DFT results

compound & space group & case & theory & remark & result \\
\hline
Ca$_3$AsP$_2$ & P$\bar{6}$2m, hexagonal & neutral Ca antisite on the As site (CaAs), 36 atoms/cell & DD-r2SCANH & doubtful & net magnetic moment of the simulation cell (spin only) 1 μ_B \\
Mg3V2O8 & R-3m & P substituting for O (3-fold site), 1 in 32 & GGA-PBEsol & - & net magnetic moment of the simulation cell (spin only) 1 μ_B; largest single-site spin moment (m$_{max}$) 0.286 μ_B \\
VPtSe4 & - & Nb substituting for V in a sheet, 1 in 6 & GGA-PBEsol & doubtful: the moment doesn't fit the electron count, so bands are partly filled on this k-mesh & net magnetic moment of the simulation cell (spin only) 2.69 μ_B; largest single-site spin moment (m$_{max}$) 0.898 μ_B \\
MnPd$_{12}$Au$_3$ & P4/mmm, tetragonal & substitutional Co on the Pd site (CoPd) (site 5 of 5), on 1 of 24 sublattice sites & GGA-PBEsol & doubtful & net magnetic moment of the simulation cell (spin only) 13.06 μ_B \\
NaLiSn$_2$Br$_6$ & R3, rhombohedral & substitutional Al on the Sn site (AlSn) (site 1 of 2), on 1 of 6 sublattice sites & optPBE-vdW & - & net magnetic moment of the simulation cell (spin only) 1 μ_B; largest single-site spin moment (m$_{max}$) 0.231 μ_B \\
Hf$_2$VPd$_9$ & P4/mmm, tetragonal & neutral vanadium antisite on the Pd site (site 1 of 4), 24 atoms/cell & GGA-PBEsol & doubtful & net magnetic moment of the simulation cell (spin only) 1.905 μ_B \\
Na$_2$ScCrO$_4$ & P2/m, monoclinic & substitutional Sn on the Cr site (SnCr), on 1 of 4 sublattice sites & DFT-LDA & - & net magnetic moment of the simulation cell (spin only) 8.002 μ_B; largest single-site spin moment (m$_{max}$) 2.762 μ_B \\
RbScIn$_2$Cl$_6$ & R3, rhombohedral & substitutional Zn on the In site (ZnIn) (site 2 of 2), on 1 of 6 sublattice sites & GGA-PBEsol & doubtful: the moment doesn't fit the electron count, so bands are partly filled on this k-mesh & net magnetic moment of the simulation cell (spin only) 0.778 μ_B; largest single-site spin moment (m$_{max}$) 0.244 μ_B \\
ScBi$_2$SbSe$_6$ & - & substitutional As on the Se site (AsSe) (site 2 of 6) in a sheet, on 1 of 24 sublattice sites & HSE & doubtful & net magnetic moment of the simulation cell (spin only) 0.500 μ_B; largest single-site spin moment (m$_{max}$) 0.079 μ_B \\
double perovskite Sm$_2$MnNiO$_6$ & - & neutral Ni antisite on the Mn site (NiMn), 40 atoms/cell & SCAN+rVV10 & - & net magnetic moment of the simulation cell (spin only) 57 μ_B; largest single-site spin moment (m$_{max}$) 4.946 μ_B \\
B3 BeTe & - & substitutional Fe on the Be site (FeBe), on 1 of 16 sublattice sites & r²SCAN & - & net magnetic moment of the simulation cell (spin only) 4 μ_B; largest single-site spin moment (m$_{max}$) 3.391 μ_B \\
AgSeF$_5$ & Cc, monoclinic & neutral Se antisite on the Ag site (SeAg), 28 atoms/cell & PBEsol+D3(BJ) & - & net magnetic moment of the simulation cell (spin only) 3 μ_B; largest single-site spin moment (m$_{max}$) 1.646 μ_B \\
Y$_2$InAlN$_4$ & Pm, monoclinic & neutral vacant N site (VN) (site 4 of 4), 32 atoms/cell & r²SCAN & - & net magnetic moment of the simulation cell (spin only) 1 μ_B; largest single-site spin moment (m$_{max}$) 0.136 μ_B \\
pyrite-type GeN2 & Pa-3 & O substituting for N, 1 in 16 & DFT-LDA & - & net magnetic moment of the simulation cell (spin only) 1 μ_B; largest single-site spin moment (m$_{max}$) 0.642 μ_B \\
CaNi2P2O8 & R-3 & Sr substituting for Ca, 1 in 4 & r2SCAN+rVV10 & - & net magnetic moment of the simulation cell (spin only) 0.000 μ_B; largest single-site spin moment (m$_{max}$) 1.697 μ_B \\
Rb$_4$AuICl$_2$ & P2/m, monoclinic & substitutional Te on the Cl site (TeCl) (site 2 of 2), on 1 of 8 sublattice sites & N12 & - & net magnetic moment of the simulation cell (spin only) 1.003 μ_B \\
WMo$_3$S$_4$Te$_4$ & P$\bar{6}$m2, hexagonal & neutral vacant Mo site (VMo) (next to 6 Te), 48 atoms/cell & rVV10 & doubtful & net magnetic moment of the simulation cell (spin only) 0.183 μ_B; largest single-site spin moment (m$_{max}$) 0.043 μ_B \\
CdS & R3m, rhombohedral & substitutional Bi on the S site (BiS) (site 3 of 3), on 1 of 12 sublattice sites & GGA-PBEsol & doubtful: the moment doesn't fit the electron count, so bands are partly filled on this k-mesh & net magnetic moment of the simulation cell (spin only) 0.556 μ_B; largest single-site spin moment (m$_{max}$) 0.154 μ_B \\
clinopyroxene MgGeO3 & C2/c & Mo substituting for Mg (site 2 of 2), 8.33% Mo & MS-PBEl & doubtful: the moment doesn't fit the electron count, so bands are partly filled on this k-mesh & net magnetic moment of the simulation cell (spin only) 3.001 μ_B; largest single-site spin moment (m$_{max}$) 2.516 μ_B \\
Ga$_4$BAs$_3$Sb$_2$ & R3m, rhombohedral & neutral vacant As site (VAs) (site 1 of 3), 40 atoms/cell & Hartree-Fock & doubtful & net magnetic moment of the simulation cell (spin only) 0.500 μ_B; largest single-site spin moment (m$_{max}$) 0.268 μ_B \\
ordered Cd$_{0.5}$Hg$_{0.5}$Te & P3m1, trigonal & substitutional Au on the Hg site (AuHg) (site 2 of 2), on 1 of 8 sublattice sites & WC & doubtful & net magnetic moment of the simulation cell (spin only) 0.275 μ_B; largest single-site spin moment (m$_{max}$) 0.040 μ_B \\
Li$_3$H$_3$N$_2$ & Pm, monoclinic & neutral N self-interstitial (N$_{i}$), 32 atoms/cell & GGA-PBEsol & - & net magnetic moment of the simulation cell (spin only) 1 μ_B; largest single-site spin moment (m$_{max}$) 0.249 μ_B \\
PuO$_2$ & Fm$\bar{3}$m, cubic & neutral O self-interstitial (O$_{i}$), 24 atoms/cell & TM & - & net magnetic moment of the simulation cell (spin only) 30 μ_B; largest single-site spin moment (m$_{max}$) 4.081 μ_B \\
Zn$_3$S$_2$Se & P3m1, trigonal & substitutional As on the Se site (AsSe), on 1 of 4 sublattice sites & GGA-PBEsol & doubtful: the moment doesn't fit the electron count, so bands are partly filled on this k-mesh & net magnetic moment of the simulation cell (spin only) 0.556 μ_B; largest single-site spin moment (m$_{max}$) 0.111 μ_B \\